Simulation summary

AlCTi2 [P63/mmc, No. 194], vacancy-mediated W diffusion, starting from W on Al's site and a vacancy of Al, whose lowest pair has W moved to Ti's site by PBEsol on r²SCAN geometries (remark: the same calculation in r2SCAN missed its lab check) → extrinsic diffusion activation energy (fixed vacancy concentration) 0.75 eV
B2Zr [P6/mmm, No. 191], vacancy-mediated Zn diffusion, on Zr's site, paired with a vacancy of Zr by optB86b-vdW on r²SCAN geometries (remark: the same calculation in r2SCAN missed its lab check; may not be converged with the cell's size) → extrinsic diffusion activation energy (fixed vacancy concentration) 4.58 eV
TiTaN2 [I41/amd], Si migration by the vacancy mechanism, an ordered alloy, on N's site, paired with a vacancy of N by optB86b-vdW on r²SCAN geometries (remark: the same calculation in r2SCAN missed its lab check) → extrinsic diffusion activation energy (fixed vacancy concentration) 2.04 eV
B2Nb [P6/mmm, No. 191], vacancy-mediated Fe diffusion, on Nb's site, paired with a vacancy of Nb by optB86b-vdW on r²SCAN geometries (remark: the same calculation in r2SCAN missed its lab check; an upper bound) → extrinsic diffusion activation energy (fixed vacancy concentration) 4.56 eV
MoP [P-6m2, No. 187], vacancy-mediated Ag diffusion, on Mo's site, paired with a vacancy of Mo by PBEsol on r²SCAN geometries (remark: the same calculation in r2SCAN missed its lab check; a structure wasn't relaxed in its final electronic state) → extrinsic diffusion activation energy (fixed vacancy concentration) 3.85 eV
AlCV2 [P63/mmc, No. 194], vacancy-mediated Pd diffusion, on Al's site, paired with a vacancy of Al by DFT (r2SCAN) (remark: this method missed its lab check) → extrinsic diffusion activation energy (fixed vacancy concentration) 1.02 eV
Pd2Si [P-62m], Ir migration by the vacancy mechanism, on Pd's site, paired with a vacancy of Pd by PBEsol on r²SCAN geometries (remark: the same calculation in r2SCAN missed its lab check) → extrinsic diffusion activation energy (fixed vacancy concentration) 1.36 eV
Al3Sc [Pm-3m, No. 221], vacancy-mediated Os diffusion, on Al's site, paired with a vacancy of Al by DFT (r2SCAN) (remark: this method missed its lab check) → extrinsic diffusion activation energy (fixed vacancy concentration) 2.35 eV
Mo3Si [Pm-3n], Zr migration by the vacancy mechanism, on Mo's site, paired with a vacancy of Mo by RPBE on r²SCAN geometries (remark: the same calculation in r2SCAN missed its lab check) → extrinsic diffusion activation energy (fixed vacancy concentration) 2.80 eV
TiSi2 [Cmcm], Co migration by the vacancy mechanism, on Si's site, paired with a vacancy of Si, axes a < c < b by PBEsol on r²SCAN geometries (remark: the same calculation in r2SCAN missed its lab check) → extrinsic diffusion activation energy (fixed vacancy concentration) 1.44 eV
CZr [Fm-3m, No. 225], vacancy-mediated K diffusion, on Zr's site, paired with a vacancy of Zr by RPBE on r²SCAN geometries (remark: the same calculation in r2SCAN missed its lab check; a lower path may be missing) → extrinsic diffusion activation energy (fixed vacancy concentration) 0.33 eV
NV2 [P-31m, No. 162], vacancy-mediated Rh diffusion, on V's site, paired with a vacancy of V by optB86b-vdW on r²SCAN geometries (remark: the same calculation in r2SCAN missed its lab check) → extrinsic diffusion activation energy (fixed vacancy concentration) 2.24 eV
CuAl2 [I4/mcm], Sc migration by the vacancy mechanism, on Al's site, paired with a vacancy of Al by RPBE on r²SCAN geometries (remark: the same calculation in r2SCAN missed its lab check; an upper bound) → extrinsic diffusion activation energy (fixed vacancy concentration) 0.53 eV
AlNi [Pm-3m, No. 221], vacancy-mediated Ca diffusion, starting from Ca on Ni's site and a vacancy of Ni, whose lowest pair has Ca moved to Al's site by PBEsol on r²SCAN geometries (remark: the same calculation in r2SCAN missed its lab check; may not be converged with the cell's size; an upper bound) → extrinsic diffusion activation energy (fixed vacancy concentration) 2.53 eV
Ni3Si [Pm-3m, No. 221], vacancy-mediated In diffusion, starting from In on Ni's site and a vacancy of Ni, whose lowest pair has In moved to Si's site by PBEsol on r²SCAN geometries (remark: the same calculation in r2SCAN missed its lab check; an upper bound) → extrinsic diffusion activation energy (fixed vacancy concentration) 0.74 eV
Ni2Al3 [P-3m1], Ag migration by the vacancy mechanism, on Al's site, paired with a vacancy of Al by PBEsol on r²SCAN geometries (remark: the same calculation in r2SCAN missed its lab check; an upper bound) → extrinsic diffusion activation energy (fixed vacancy concentration) 0.63 eV
AlIr [Pm-3m, No. 221], vacancy-mediated Y diffusion, on Al's site, paired with a vacancy of Al by DFT (r2SCAN) (remark: this method missed its lab check; the ideal crystal is unstable in this method) → extrinsic diffusion activation energy (fixed vacancy concentration) 2.25 eV
NTi [Fm-3m, No. 225], vacancy-mediated Rh diffusion, on Ti's site, paired with a vacancy of Ti by optB86b-vdW on r²SCAN geometries (remark: the same calculation in r2SCAN missed its lab check) → extrinsic diffusion activation energy (fixed vacancy concentration) 2.60 eV
MoN [Pnma], Sc migration by the vacancy mechanism, on Mo's site, paired with a vacancy of Mo, axes b < c < a by PBEsol on r²SCAN geometries (remark: the same calculation in r2SCAN missed its lab check; the perfect host can distort, which makes this less sure; a structure wasn't relaxed in its final electronic state) → extrinsic diffusion activation energy (fixed vacancy concentration) 2.85 eV
RuTi [Pm-3m, No. 221], vacancy-mediated Be diffusion, on Ti's site, paired with a vacancy of Ti by RPBE on r²SCAN geometries (remark: the same calculation in r2SCAN missed its lab check; may not be converged with the cell's size; an upper bound) → extrinsic diffusion activation energy (fixed vacancy concentration) 2.83 eV
TaN [P-62m], Rh migration by the vacancy mechanism, on Ta's site, paired with a vacancy of Ta by DFT (r2SCAN) (remark: this method missed its lab check; may not be converged with the cell's size) → extrinsic diffusion activation energy (fixed vacancy concentration) 3.50 eV
CW2 [P-31m, No. 162], vacancy-mediated Fe diffusion, on W's site, paired with a vacancy of W by RPBE on r²SCAN geometries (remark: the same calculation in r2SCAN missed its lab check) → extrinsic diffusion activation energy (fixed vacancy concentration) 2.42 eV
IrSi [Pnma, No. 62], vacancy-mediated Au diffusion, on Si's site, paired with a vacancy of Si, axes b < a < c by RPBE on r²SCAN geometries (remark: the same calculation in r2SCAN missed its lab check) → extrinsic diffusion activation energy (fixed vacancy concentration) 0.42 eV
RuSi [Pm-3m, No. 221], vacancy-mediated Cu diffusion, on Ru's site, paired with a vacancy of Ru by PBEsol on r²SCAN geometries (remark: the same calculation in r2SCAN missed its lab check; an upper bound) → extrinsic diffusion activation energy (fixed vacancy concentration) 3.50 eV